DFT results

At the HSE06+D3(BJ) level, NbZr$_{2}$Te$_{3}$SSe$_{2}$ [Cm] shows a ΔE$_{f}$ of -1.1 eV/atom.

According to MS-PBEl, Ta6C [P-31m] has a ΔE$_{f}$ of 0.0 eV/atom.

At the r2SCAN+rVV10 level, SnPSe [Pnna] shows a volume per atom of 28 A^3/atom.

According to DFT (PBEsol), MnCoNi$_{14}$ [Amm2] (-2.4% axial strain in the [010] direction) has a volume per atom of 10 A^3/atom.

According to HSE06 hybrid DFT, CsCl-type TiRu has a calculated VBM–CBM gap of 0.0 eV. In experiments on TiRu (Pm-3m), the band gap is 0 eV (B2, a metal, no gap).

At the DFT (PBEsol) level, Cs$_{2}$RbTl$_{3}$I$_{6}$ [C2/m] ((001)-plane biaxial strain: -1.2%) shows a calculated minimum direct energy gap of 2.926 eV.

At the r2SCAN+D3(BJ) level, Sb$_{4}$TeSe$_{3}$Cl$_{4}$ [P3m1] shows an electron band mass of 0.27 m_e.

At the r2SCAN meta-GGA level, Au3Ni5 [I-4m2] (no spin) shows a DOS near E$_{F}$ (about ±0.4 eV) of 1.859 states/eV per atom and an energy with respect to the ferromagnetically initialized state of 71.76 meV per Ni atom.

At the r2SCAN meta-GGA level, CsScCdCl$_{6}$ [P312] (remark: doubtful) shows a hole effective mass (harmonic mean over directions) of 6.809 m_e.

According to HSE06 hybrid DFT, Nb$_{2}$AlN [P6$_{3}$/mmc] ((10$\bar{1}$0)-plane biaxial strain: -2.4%) has a calculated VBM–CBM gap of 0.0 eV.

According to DFT-LDA, HfTiN [P4/nmm] has a volume per atom of 13 A^3/atom.

At the DFT-LDA level, Fe$_{2}$PtAl$_{3}$ [P4/mmm] (remark: doubtful: it includes the strain energy of another functional's geometry) shows a ΔE$_{f}$ of -0.7 eV/atom.